Crystal	Case	Method	Remark	Outward kinetic energy left to the H once it has escaped (estimated after a recoil of 4.049 eV) [eV]	Outward kinetic energy left to the H once it has escaped (estimated after a recoil of 5.634 eV) [eV]
H-terminated Si(110) with an additional 4.8 H per nm²	recoil ejection of H from the surface, momentum imparted along the outward normal to the topmost atom, H, held to the surface by 1 H-Si bond, 1.25 nm² surface cell at 0 K	r2SCAN molecular dynamics	not checked against measurements	0.11	1.75